Calculations on a neutral vacancy on the zirconium sublattice (site 1 of 2) in HfZr3O8 [Pmm2] (24-atom simulation cell) with PBEsol yield a calculated widest gap near the Fermi level of 3.778 eV and a calculated gap between filled and empty levels of 0.000 eV.
Calculations on SiO2 [Ima2] with PBEsol yield a lattice constant a of 9.882 Å, a lattice constant b of 8.568 Å and a lattice constant c of 5.122 Å.
Calculations on a (001) surface slab of VTa2C3 (roughly 14 Å in thickness, corresponding to a {110} face of the cubic parent) with PBE yield a work function of 4.01 eV.
With rev-vdW-DF2, we obtain for Ta2Te [P4/nmm] a lattice constant a of 3.448 Å, a lattice constant c of 10.90 Å, a density of 12.54 g/cm³, a mean distance to the nearest neighbour of 2.883 Å and a mean spacing of the layers of 10.90 Å.
With r2SCAN, we obtain for the (100) face of MoAs2 [C2/m] (film thickness 4.0 Å) (remark: doubtful: it includes the strain energy of another functional's geometry) a surface energy of 1.22 J/m2.
Calculations on the (101) face of Bi2O2Te [I4/mmm] (film thickness 3.8 Å) with PBE yield an ionization potential of 4.63 eV.
With PBEsol, we obtain for GaIn [Pm-3m] a density of states within about 0.2 eV of the Fermi level of 0.408 states/eV per atom and a mean Fermi velocity of 14.41 10⁵ m/s.
With PBE, we obtain for the (001) face of ε-SnAg3 (film thickness 10.5 Å) a surface energy of 0.55 J/m2.